Simulation summary

Crystal, Case, Theory, Remark, "Enthalpy minus the summed enthalpies of the isolated reactants, all at 298 K [kJ/mol]"
the reactant complex of the gas-phase ligand exchange Cu(dmap)2 + AlCl3 → Cu(dmap)Cl + Al(dmap)Cl2, doublet; dmap: 1-dimethylamino-2-propoxide, ωB97M-V//ωB97X-D3(BJ), not checked against measurements, -252.6
the reactant complex of the gas-phase protolysis Nb(N(CH3)2)5 + CH3CH(CH3)OH → Nb(CH3CH(CH3)O)(N(CH3)2)4 + HN(CH3)2, singlet, PBE0-D3(BJ)//ωB97X-D3(BJ), not checked against measurements, -20.1
initial complex formed between IrH(PF3)4 and SiH2 in the gas phase en route to the insertion product Ir(SiH3)(PF3)4, singlet, PBE0-D3(BJ)//ωB97X-D3(BJ), not checked against measurements, -75.0
product complex of the gas-phase abstraction Si(CH3)3(N(CH3)2) + F → Si(CH3)3(N(CH2)(CH3)) + HF, doublet, ωB97M-V//ωB97X-D3(BJ), not checked against measurements, -218.7
reactant complex of the gas-phase abstraction Rh(EtCp)(cod) + H → Rh(cyclo[C(CHCH3)CHCHCHCH])(cod) + H2, "doublet; cod: 1,5-cyclooctadiene", PBE0-D3(BJ)//ωB97X-D3(BJ), not checked against measurements, -73.3
reactant complex of the gas-phase insertion Si(CH3)3(N(CH3)2) + SiHCl → CH3N(CH3)Si(CH3)2SiHClCH3, singlet, PBE0-D3(BJ)//ωB97X-D3(BJ), not checked against measurements, -126.1
product complex of the gas-phase ligand exchange Co(tmeda)Cl2 + Al(CH3)3 → Co(tmeda)(CH3)Cl + Al(CH3)2Cl, quartet; tmeda: tetramethylethylenediamine, r2SCAN-D4//ωB97X-D3(BJ), not checked against measurements, -87.3
reactant-complex minimum on the gas-phase potential energy surface for the protolysis NbCl5 + CH3C(O)OH → Nb(CH3C(O)O)Cl4 + HCl, singlet, r2SCAN-D4//ωB97X-D3(BJ), not checked against measurements, -88.9